Calculated properties

AgFeO2 in Cmcm, +3% uniaxial strain along [100], other dimensions held by vdW-DF-C09 -> largest on-site spin moment 3.825 Bohr magnetons